First-principles data

Crystal  System  Functional  Remark  Result
alpha-Si3N4  silver at an interstitial site (Ag_i)  r²SCAN with HSE06 band edges  a lower state may be missing; less sure for a partly filled d or f shell; a charge may not be stable; the host's gap may be too narrow  (+1/0) donor level above the valence band 4.89 eV; (+1/0) donor level below the conduction band 1.24 eV; (0/-1) acceptor level above the valence band 5.01 eV; (0/-1) acceptor level below the conduction band 1.12 eV
AlCl3 adsorbed on Si(100)-(2×1), with one Cl on each dimer atom  coverage 0.85 per nm², intact  r²SCAN+rVV10  not checked against measurements; counts from the monomer, though the vapour can be largely dimers  electronic adsorption energy ΔE_ads, exothermic negative -0.48 eV
α-cristobalite SiO2(101) with 4.9 single silanols per nm²  reaction O-Sn(NMe2)3* → O-SnH(NMe2)2* + MeN=CH2 (β-hydride elimination; following O-H* + Sn(NMe2)4 → O-Sn(NMe2)3* + HNMe2; the grafted Sn is bonded to one O of the surface), 1.63 nm² cell  ωB97M-V//r²SCAN+rVV10 with a CCSD(T) cluster correction  not checked against measurements  reaction barrier 2.46 eV
gaseous ZnEt2(OH2)  name: aquadiethylzinc  PBE0-D3(BJ)//ωB97X-D3(BJ)  not checked against measurements  vertical ionization potential 7.99 eV; adiabatic ionisation energy 7.33 eV
N-doped amorphous In-Zn-O (one N_O, In:Zn = 1:1)  at an O site originally bonded to Zn at 1.95 Å, In at 2.05 Å, In at 2.11 Å, Fermi level at the conduction band minimum, against ½N2 and ½O2  HSE06  a learned potential made the glass; not checked against measurements, and a related check on crystals missed; one site in one model  energy required to form the defect in charge state +1 4.53 eV; energy required to form the defect in charge state -1 4.06 eV
amorphous In-Ga-Zn-O (In:Ga:Zn = 3:2:1)  O atom (bonded to 1 In and 2 Ga at 1.85 to 2.12 Å), defect-free, quenched sample 2  HSE06 on r²SCAN geometries  such values missed their lab check; a learned potential made the glass  ¹⁷O quadrupole coupling constant (C_Q) 4.88 MHz
CH3F adsorbed on Al/Ni-terminated NiAl(110)  -  detailed balance with unit sticking on optB88-vdW//rev-vdW-DF2  the same calculation in rev-vdW-DF2 missed its lab check on binding energies  common logarithm of the desorption rate coefficient k_des in s⁻¹ at 200 °C 11.9; common logarithm of the desorption rate coefficient k_des in s⁻¹ at 300 °C 12.2; common logarithm of the desorption rate coefficient k_des in s⁻¹ at 400 °C 12.4
clean anatase TiO2(101) surface  ordered monolayer of the carboxylic acid C3H6O2 (R-COOH → RCOO* + H*, R = ethyl, H* on a surface anion)  rev-vdW-DF2  not checked against measurements; a small difference, which magnifies errors; at one density or more, protons moved, so the layer isn't quite the equation's product  ΔE_rxn per additional molecule for a coverage change from 3.45 to 5.17 nm⁻² (exothermic if negative) -1.2 eV
one Ta atom on a free-standing pristine MoS2 monolayer with the trigonal prismatic 1H structure  -  rev-vdW-DF2 on r²SCAN+rVV10 geometries  not checked against measurements; a trap on the path costs more to leave  penetration barrier through the sheet from the landing site 1.87 eV
decomposition of CH3CH2CH2CH* to CH3CH2CH2C* and H* on the Sc/Si-terminated (010) surface of ScSi indexed with c < a < b  -  optB88-vdW//rev-vdW-DF2  the same calculation in rev-vdW-DF2 missed its lab check; the program warned about an electronic state  barrier height from the adsorbed reactant to the transition state 0.86 eV
W vacancy in a stack of orthorhombic Hf0.5Zr0.5O2 between W(001) electrodes with 6.0 more O per nm²  in the electrode's outer plane at interface 1, at a site bonded to 2 O + 6 W, 7.5×10¹³ per cm²  r²SCAN  one site in one model; includes another atom's leaving its site; includes a wider rearrangement of the stack; another form of the defect shifts it differently; only its sign was checked against measurements  change in electron barrier height, ΔΦB,n (positive = higher EWF) -0.18 eV
OH adsorbed on fluorinated α-Al2O3(0001), with 15.3 bridging F per nm²  coverage 0.73 per nm², intact  r²SCAN+rVV10  -  net QTAIM charge of the adsorbate 0.00 e; vacuum level shift upon adsorption 0.31 eV; size of the Hirshfeld-partitioned spin moment on the adsorbed species 0.98 Bohr magnetons
gas-phase dissociative ionization e⁻ + Co(EtCp)H → Co(EtCp) + H⁺ + 2 e⁻  -  r²SCAN-D4//ωB97X-D3(BJ)  not checked against measurements  0 K thermochemical limit for the reaction 16.67 eV
elementary step CCCC* → CCC* + C* on CoAl(110) with mixed Al/Co termination  -  harmonic transition-state theory on optB88-vdW//rev-vdW-DF2  the same calculation in rev-vdW-DF2 missed its lab check on barriers  log10 k_fwd (s⁻¹) at 200 °C -3.5; log10 k_fwd (s⁻¹) at 300 °C -0.6; log10 k_fwd (s⁻¹) at 400 °C 1.4
dissociation of adsorbed CHNH2 into adsorbed CHNH and H on Mo(111)  -  harmonic transition-state theory on RPBE//rev-vdW-DF2  -  log10 k_fwd (s⁻¹) at 200 °C 6.6; log10 k_fwd (s⁻¹) at 300 °C 7.8; log10 k_fwd (s⁻¹) at 400 °C 8.7; log10(k_rev/s⁻¹) at 300 °C, per site at unit coverages 2.5
V_O near the a-SiO2/a-InGaZnO4 interface  3.3 Å into the amorphous InGaZnO4 from interface 1, at a site bonded to 1 Ga + 1 In + 2 Zn, Fermi level at the VBM of amorphous InGaZnO4, against O2 molecules  HISS  one site in one model; includes a wider rearrangement of the stack; not checked against measurements  formation energy of the +1 charge state 0.75 eV; formation energy of the 0 charge state 3.91 eV
the aqueous equilibrium [RuF4(H2O)2]⁻ ⇌ [RuF4(OH)(H2O)]²⁻ + H⁺  -  ωB97M-V/SMD//B3LYP-D4 with 12 explicit outer waters  this method missed its lab check; the method's mean absolute error on like measurements is 1.6 log units  ionisation constant pKa at 25 °C 7.5; ΔG°_rxn(25 °C) 43.0 kJ mol⁻¹
individual In atom on a free-standing 1H-MoSe2 membrane with a single-atom Mo vacancy  where it lands  r²SCAN+rVV10  this method missed its lab check  normal distance to the central plane of the 2D layer 0.01 Å
N2H4 adsorbed on Cu(111)  -  detailed balance with unit sticking on rev-vdW-DF2  this method missed its lab check on binding energies  common logarithm of the desorption rate coefficient k_des in s⁻¹ at 200 °C 8.0; common logarithm of the desorption rate coefficient k_des in s⁻¹ at 300 °C 9.2; common logarithm of the desorption rate coefficient k_des in s⁻¹ at 400 °C 10.1
wurtzite AlN with Mg on 16.7% of the cation sites and Ti on 16.7% of the cation sites  (0001) film at -1% biaxial strain, one quasi-random Al32Mg8Ti8N48 cell, single domain  r²SCAN+rVV10  not checked against measurements  piezoelectric tensor component e33 1.60 C/m²; piezoelectric tensor component e31 -0.64 C/m²; piezoelectric tensor component e15 -0.30 C/m²; thin-film piezoelectric stress constant e31,f (clamped) -1.31 C/m²
Pd–Ba pair (neutral atoms, isolated)  lowest electronic state found, the interaction energy over the bare nuclei's repulsion  scalar-relativistic r²SCAN  not checked against measurements  screening function at r = 1.4 Å 0.00150; screening function at r = 1.5 Å 0.000970; screening function at r = 1.6 Å 0.000593; screening function at r = 1.8 Å 0.000140; screening function at r = 2 Å -7.84e-05; screening function at r = 2.2 Å -0.000178
HCOOH adsorbate on W(110)  -  optB88-vdW//rev-vdW-DF2  the same calculation in rev-vdW-DF2 missed its lab check  adsorbate binding energy (negative = attractive) -1.81 eV; E_f [H2O(g)/CH4(g)/H2(g) reference] 0.09 eV
bare Ru(0001)  band of the torsion of CH3 bonded to three Ru (one mode per cell) at the reacting site before the step Me* + H* → CH4 (earlier: CH4 dissociates at a bond to H), 1.0 nm² cell  rev-vdW-DF2  not checked against measurements  infrared band strength per cell for out-of-plane polarisation 0.6 km/mol
gas-phase dissociative electron attachment e⁻ + InMe(SMe) → In(SMe)⁻ + CH3  -  r²SCAN-D4//ωB97X-D3(BJ)  not checked against measurements  0 K thermochemical limit for the reaction 0.25 eV
amorphous In-Ga-Zn-O (In:Ga:Zn = 1:2:1)  O atom (bonded to 2 In and 2 Zn; 3.42 Å from the defect) at an O vacancy holding one H (charge +1; as H on metal; the missing O was bonded to 3 In and 1 Ga; nearest metals In at 1.9 Å, In at 2.5 Å, In at 2.6 Å, Ga at 2.7 Å and Zn at 3.0 Å)  r²SCAN  not checked against measurements; a learned potential made the glass; includes a lasting rearrangement of the glass; without the cell's charged background, about 0.2 eV higher per unit of positive charge; with the core hole its sign may differ  initial-state contribution to the O 1s binding energy shift from the average over O atoms in the defect-free film -0.03 eV; O 1s binding energy shift without final-state effects, relative to the same atom in the absence of the defect -0.35 eV
monoclinic ZrO2, space group P21/c, doped with yttrium (6.25% of cation sites) and containing 1.56% compensating oxygen vacancies  clamped to the polar phase's (111) plane at +3% biaxial strain, in its own lowest orientation, one quasi-random Zr30Y2O63 cell  HSE06 on r²SCAN+rVV10 geometries  not checked against measurements  computed band gap Eg (counting any defect levels) 5.22 eV
aqueous cleavage of the As-O bond of As(OH)2-OAs(OH)2 (a cluster model of the native oxide of a III-V compound of As) by HCl  3 further explicit waters, etchant at 1 mol/L, its parts already together, direct path with no adduct  ωB97M-V/C-PCM//B3LYP-D4  this method missed its lab check  Δ‡G at 25 °C (greatest increase from the reactants or any preceding local minimum) 49.1 kJ mol⁻¹; common logarithm of the transition-state theory (TST) rate per bond per second with 1 molar pre-associated etchant at 25 °C 4.2
the gas-phase dissociative electron attachment e⁻ + TaO(OMe)3 → TaO(OMe)2 + OCH3⁻  -  B2GP-PLYP-D3(BJ)//ωB97X-D3(BJ)  not checked against measurements  0 K thermochemical limit for the reaction 3.55 eV
the reaction Al(CH3CH(CH2)CH3)3* + Ta(CH3)3Cl2* → Al(CH3CH(CH2)CH3)3Cl* + Ta(CH3)3Cl* on Al-terminated Al3Ta(110)  -  rev-vdW-DF2  this method missed its lab check; an adsorbed state has a lower form, perhaps behind a barrier; a lower minimum lies just before the saddle; the top lies below the separated reactants or products  activation energy relative to the separately adsorbed reactants -0.37 eV
gaseous Ti(NH2)  name: amidotitanium  binary-encounter-Bethe (BEB) theory on Hartree-Fock orbitals with an ωB97M-V threshold  not checked against measurements; Hartree-Fock's electronic state may differ from DFT's  electron-impact total ionization cross section (TICS) at 8 eV 0.719 Å²; electron-impact total ionization cross section (TICS) at 10 eV 1.42 Å²; electron-impact total ionization cross section (TICS) at 12 eV 2.27 Å²; electron-impact total ionization cross section (TICS) at 15 eV 3.38 Å²; electron-impact total ionization cross section (TICS) at 20 eV 4.87 Å²; electron-impact total ionization cross section (TICS) at 30 eV 6.47 Å²
amorphous InGaZnO4 of low density (5.24 g/cm³)  O atom (bonded to 2 In, 1 Ga and 1 Zn at 1.86 to 2.41 Å), defect-free, quenched sample 7  HSE06 on r²SCAN geometries  such values missed their lab check; a learned potential made the glass  ¹⁷O quadrupole coupling constant (C_Q) 3.14 MHz
gas-phase reaction SMe2 → SMe + Me  -  a collision-limit estimate on PBE0-D3(BJ)  not checked against measurements  upper-bound log10 k(p→∞) at 200 °C, with k in s⁻¹ -14.8; upper-bound log10 k(p→∞) at 300 °C, with k in s⁻¹ -9.1; upper-bound log10 k(p→∞) at 400 °C, with k in s⁻¹ -5.0